Crystal; Symmetry; System; Method; Result
rutile-type RuO2; -; (100) surface plane, 4.5 Å thick film; PBEsol; mean density of states in a window of roughly ±0.2 eV centred on EF 0.898 states/eV per atom
AlGaAsSb; P3m1; (11-20) surface plane, 8.4 Å thick film; PBE; EA 3.79 eV
monoclinic GaInO3; -; (100) surface plane, 6.4 Å thick film; PBE; EA 4.88 eV
Al2BAs3; P3m1; (11-20) surface plane, 5.8 Å thick film; PW91; VBM depth below vacuum 4.47 eV